Calculated properties

r2SCAN gives the (001) monoclinic Zn₂Sn₂Sb₃P surface (C2, monoclinic) a surface energy of 0.54 J/m2.
r2SCAN gives tetragonal Cu₂InBS₄ (I-4, tetragonal) a density of 4.53 g/cm³, an energy above competing phases of 27 meV/atom and a cohesive energy of 4.04 eV/atom.
r2SCAN+U gives double perovskite Sr₂NiUO₆ (remark: without scattering by spins) a lattice thermal conductivity along a at 300 K by the Boltzmann equation in r2SCAN+U of 3.35 W/(m K), a lattice thermal conductivity along b at 300 K by the Boltzmann equation in r2SCAN+U of 3.02 W/(m K), a lattice thermal conductivity along c at 300 K by the Boltzmann equation in r2SCAN+U of 3.22 W/(m K), a lattice thermal conductivity in its best direction at 300 K by the Boltzmann equation in r2SCAN+U of 3.42 W/(m K) and a mean lattice thermal conductivity with one isotope of each element at 300 K by the Boltzmann equation in r2SCAN+U of 3.22 W/(m K).
r2SCAN+U predicts that V6O13 (Cm) has a density of 3.92 g/cm³, an energy above competing phases of -3 meV/atom and a states at Fermi level of 0.06 per eV per atom. Measurements on V6O13 (C2/m) find a density of 3.92 g/cm³.